DFT results

periodic stack of TiO2 and SnO2 (001) layers sharing one rutile lattice, 2:1 cation layers per repeat, no external stress by r²SCAN+rVV10 (remark: not checked against measurements; the rutile cell can't hold a distortion that may lower it) -> total energy referenced to 0.667 rutile-phase TiO2 plus 0.333 rutile-phase SnO2 87.7 meV per formula unit